* Sc2SbTe in No. 123: Eliashberg theory (on r2SCAN's linear response, with PBEsol's spin-orbit correction) r2SCAN electronic specific heat coefficient γ, including any spin-orbit correction 5.96 mJ/(mol K²), anisotropic Eliashberg Tc (r2SCAN, with any spin-orbit correction) 0.4 K, electron-phonon interaction constant λ 0.31, isotropic Migdal–Eliashberg critical temperature 0.0 K, λ⟨ω²⟩ (r2SCAN, with any SOC correction) 103 meV², α²F-weighted log-average phonon energy from r2SCAN, including any correction for SOC 16.0 meV
* LiPtAl2 intermetallic in No. 225: DFT-r2SCAN K0 137 GPa
* ordered BaZr0.25Ti0.75O3 in No. 107: DFT-r2SCAN net magnetic moment μ 0.00 Bohr magnetons per atom
* Tl5SbO5 in Cmc21: DFT-HSE06 theoretical minimum direct band gap 2.06 eV
* Ca2Sb2O7 in Imma: DFT-r2SCAN crystal density 5.16 g/cm3, decomposition energy ΔEd (compound minus competing phases) -79 meV atom⁻¹, E_coh 4.98 eV per atom
* Cu2ZnSnTe2Se2 in P1, (111) surface: DFT-r2SCAN (remark: may be polar) surface energy σ 0.43 J/m^2
* beta-Nb2C, (10-11)-oriented surface: DFT-r2SCAN surface energy σ 2.81 J/m^2
* Sr2La2O5 (strontium lanthanum oxide) in No. 64: r2SCAN with independent particles and HSE06's gap constringence 37.8
* ScPt2Si in Cmcm: the bands' velocities (r2SCAN, with PBEsol's spin-orbit correction) r2SCAN plasma frequency 3.54 eV
* ordered Cd0.75Zn0.25S in No. 121, temperature: 300, grain: 20: DFT-r2SCAN lattice thermal conductivity along [001] at 300 K obtained by solving the BTE with r2SCAN force constants 8.83 W/mK
* Sr3LuIrO6 in R-3c: Meep, on r2SCAN with the gap of HSE06 wire-grid polarisation extinction ratio for 248 nm light 5.9 dB, wire-grid polarizer transmittance at 248 nm 79 %
* Ca5Rh2 intermetallic in No. 15: DFT-r2SCAN formation energy per atom -0.33 eV per atom
* Li4GaCr3O8 (lithium gallium chromium oxide) in No. 10: Boltzmann equation in r2SCAN+U mean relative phonon linewidth at 300 K (BTE, r2SCAN+U) 2.38 %
* K3Mn2O8 in R-3m: r2SCAN+U (remark: the magnetic order is undecided) largest site-resolved magnetic moment 0.49 μ_B, net magnetization 0.06 T, absolute DOS spin polarization at EF 100 %, energy of the lowest non-ferromagnetic order relative to the ferromagnetic state 1 meV per magnetic atom
* AuCu3-type ScIn3 in Pm-3m: DFT-r2SCAN ρ(300 K) for 8 nm × 8 nm wire (r2SCAN, SOC-corrected where applicable) 30.7 micro-ohm cm, Drude momentum relaxation time of electrons at 300 K in r2SCAN, with any spin-orbit coupling correction included 8.2 fs, Ziman resistivity ρe-ph at T = 77 K 2.76 micro-ohm cm, ωp (r2SCAN + SOC correction, if any) 6.27 eV, phonon-limited TCR at 300 K (r2SCAN, including any SOC correction) 0.352 % per K, maximum-to-minimum directional resistivity ratio from r2SCAN with any spin-orbit coupling correction 1.00
* Ca3WO6 in P21/c, (011) surface: r2SCAN+rVV10 (remark: perhaps lowered by a distortion) surface energy σ 1.27 J/m^2
* spinel MgAl2S4: DFT-r2SCAN formation energy per atom -1.39 eV per atom
* scheelite-type YVO4: HSE06, with r2SCAN's spin-orbit correction theoretical photodiode Eg 4.40 eV
* HfNF in No. 14: DFT-r2SCAN shear modulus of elasticity 61 GPa, Young modulus 163 GPa
* Sr4Te3 (strontium telluride) in No. 166: optB86b-vdW formation energy per atom -1.49 eV per atom
* Tl2HgSnTe4 in I-42m: r2SCAN+rVV10 K0 27 GPa
* Cu2MoO5 (copper molybdenum oxide) in No. 12: Boltzmann equation in r2SCAN+U mean fractional phonon linewidth ⟨Γ/ω⟩ at T = 300 K from r²SCAN+U 5.1 %
* Nb8Ru intermetallic in No. 69: r2SCAN+rVV10 formation energy per atom -0.12 eV per atom
* Nb3Ni intermetallic in No. 223, (321)-oriented surface, no spin: DFT-r2SCAN surface energy σ 2.52 J/m^2
* LaNbO3(TeO3) in P-1: DFT-HSE06 net magnetic moment μ 0.00 Bohr magnetons per atom
* Mg2ZnSe2S in No. 36: DFT-HSE06 theoretical minimum direct band gap 3.50 eV, crystal density 3.50 g/cm3, decomposition energy ΔEd (compound minus competing phases) 26 meV atom⁻¹
* Y4AsS2 in No. 63: DFT-r2SCAN K0 84 GPa
* Ca4CdS5 in R3m: DFT-r2SCAN net magnetic moment μ 0.00 Bohr magnetons per atom
* mitrofanovite Pt3Te4: phonons alone in r2SCAN, at 300 K electron λ_mfp (300 K, r2SCAN) 12.0 nm
* Er3GaS6 (erbium gallium sulfide) in No. 36: r2SCAN+rVV10 shear modulus of elasticity 36 GPa, Young modulus 94 GPa
* PdCrSbO6 in No. 102: r2SCAN+U theoretical E_gap 0.80 eV
* Sc3Rh4Cu intermetallic in No. 166: DFT-r2SCAN K0 158 GPa